DFT results

monoclinic Ti8C3N4 in No. 12 was studied in r2SCAN, where its shear modulus equals 182 GPa and its Young's modulus equals 442 GPa. trigonal ZrCu2P2 in No. 164 was studied in r2SCAN, where its energy given off on taking up solid S equals 1.05 eV per S atom and its mass that the first step takes up as S equals 22.9 %. orthorhombic CaPdZn in No. 62 was studied in r2SCAN, where its net magnetic moment equals 0.00 μB/atom. Within r2SCAN, hexagonal DyAgSn in No. 186 is found to have a density of 9.13 g/cm³, an energy above competing phases of -87 meV/atom and a states at Fermi level of 0.12 per eV per atom. Within r2SCAN, monoclinic KLiBeO2 in No. 15 is found to have a computed band gap of 6.19 eV. tetragonal RbNaS in No. 129 was studied in r2SCAN+rVV10, where its bulk modulus equals 26 GPa. orthorhombic SmCrS3 in No. 62 was studied in r2SCAN, where its density equals 5.29 g/cm³ and its energy above competing phases equals 0 meV/atom. Within HSE06 fit to orders, kagome-staircase manganese orthovanadate (transition: either) is found to have a Curie-Weiss temperature by the fit to orders in HSE06 of -152 K.